According to DFT (PBE), SnHfO₄ (Cmmm, no. 65) (at the lattice parameters of SnGeO₄) has a computed band gap of 3.1 eV.

According to HSE06@PBE, Sn₂Ge₂SeTe₃ (Pm, no. 6) has a computed band gap of 0.5 eV.

At the DFT (PBEsol) level, Rh₅PtB₆ (R32, no. 155) (under biaxial strain of +1% in the (0001) plane, other dimensions fixed) shows a computed band gap of 0.0 eV.

According to PBE+rVV10L, Mn₃RhN (Pm3̄m, no. 221) (P = 3 GPa) has a computed band gap of 0.0 eV.

At the vdW-DF2 level, BaZnCO₃F₂ (P6₃/m, no. 176) (under biaxial strain of +3% in the (101̄0) plane, other dimensions fixed) shows a computed band gap of 5.0 eV.

At the HSEsol level, LuScSi2O7 (C2) shows a computed band gap of 6.6 eV.

According to PBEsol+D3, ordered Cd₀.₅Zn₀.₅Te (P3m1, no. 156) (under biaxial strain of +1.5% in the (0001) plane, other dimensions fixed) has a computed band gap of 1.0 eV.

According to DFT (r2SCAN), orthorhombic tridymite (SiO₂) (C222₁, no. 20) (under biaxial strain of +3% in the (100) plane) has a computed band gap of 5.9 eV. As measured, unstrained SiO2 (α-quartz, P3121) has a band gap of 8.9 eV.

According to B3PW91, tetragonal CaC₂ has a computed band gap of 3.0 eV.

At the hybrid DFT (HSE06) level, Sc₂GaAlO₆ (P6̄m2, no. 187) (under uniaxial strain of +0.8% in the [0001] direction) shows a computed band gap of 5.0 eV.

According to B3LYP, ordered HgSe₀.₅Te₀.₅ (P4̄m2, no. 115) has a computed band gap of 0.0 eV.

At the hybrid DFT (HSE06) level, MgAgP (Pnma) (remark: doubtful: the step to a band edge, which was taken from another method's bands, may not hold here) shows a computed band gap of 0.0 eV.